crystal & symmetry & case & functional & remark & result \\
\hline
In$_3$AsP$_2$ & Cc & - & r2SCAN+rVV10 & - & net moment 0.0 μB per atom \\
BaZnSi & P-6m2 & - & DFT-r2SCAN & - & mean energy of a set of vacancies 1.74 eV \\
Pb$_2$Ru$_2$Zr$_3$ & I4/mmm & - & DFT-r2SCAN & the magnetic order is undecided & largest atomic moment 0.20 μB; magnetisation 0.07 T; size of the spin polarisation at Fermi level 6 %; lead of parallel spins over the best other order 2 meV per magnetic atom \\
NbKTe$_2$ & P6$_3$/mmc & (11-20) surface & DFT-r2SCAN & - & surface energy 0.3 J/m² \\
Cu$_2$IrRu & P-3m1 & (0001) surface, slab: large & BEEF-vdW, on RPBE's structures & - & adsorption energy of O by BEEF-vdW 0.57 eV; adsorption energy of CO by BEEF-vdW -0.65 eV; adsorption energy of O less that of CO by BEEF-vdW 1.22 eV \\
In$_2$CuPt$_2$Hf$_3$Sb & I-4m2 & (100) surface & DFT-r2SCAN & - & surface energy 1.8 J/m² \\
Mg$_2$Lu & P4/nmm & - & DFT-r2SCAN & - & shear modulus 31 GPa; Young's modulus 76 GPa \\
Fe$_5$MgO$_9$ & P-1 & - & r2SCAN+U & the magnetic order is undecided & largest atomic moment 3.89 μB; lead of parallel spins over the best other order -183 meV per magnetic atom \\
PtPd$_{21}$Ge$_8$Te$_6$ & Cm & - & DFT-r2SCAN & - & volume 18 Å³ per atom \\
Ga$_2$PtNa & Pnma & - & r2SCAN+rVV10 & - & volume 18 Å³ per atom \\
Hf$_3$La$_4$N$_8$ & C2/m & - & a learned potential, on a structure that the potential relaxed and DFT didn't & - & volume by a learned potential, on a structure that it relaxed and DFT didn't 15.92 Å³ per atom; formation energy by a learned potential, on a structure that it relaxed and DFT didn't -1.439 eV per atom; energy above rivals by a learned potential, on a structure that it relaxed and DFT didn't 229 meV per atom \\
AuCu$_{24}$Dy$_4$Na$_3$O$_{32}$ & Im-3 & - & r2SCAN+U & - & density 7.15 g/cm³; energy above competing phases 63 meV/atom \\